First-principles data

Fe9Al2Ga (space group C2/m), Immm order
functional: PBEsol+DMFT
largest persistent d-electron local moment in the paramagnet: 2.223 μ_B
highest instantaneous on-site magnetic moment of the d electrons: 2.545 μ_B

hexagonal Mo2PtSe2Te4 (space group P-6m2)
functional: vdW-DF
electronic DOS in a window of about ±0.2 eV centered on the Fermi energy: 0.365 states/eV per atom

monoclinic Be3Hg2Se3Te2 (space group Cm)
functional: DFT-PBEsol
formation energy: -0.36 eV/atom

Y2SeO6 (space group I-42m), -2% biaxial strain in the (110) plane
functional: HSE06+BSE
ground-state direct-exciton binding energy: 1.230 eV
refractive index n at 589 nm with electron-hole interaction: 1.976

HfTi2Se6 (space group C2/m), -2.4% biaxial strain in the (001) plane
functional: DFT-r2SCAN
cell volume per atom: 23.8 Å3/atom

Ni5Ge2Si3 (space group P2/m)
functional: MACE-MPA-0 (machine-learned potential)
remark: without LO-TO splitting
ω_max(Γ): 342 cm-1

Ag2TcFCl5 (space group I4mm)
functional: DFT-PBEsol
formation energy: -0.66 eV/atom

tetragonal AlGa3Pt4Sr2 (space group P-4m2)
functional: PET-MAD-S 1.6 (machine-learned potential)
cell volume per atom: 19.9 Å3/atom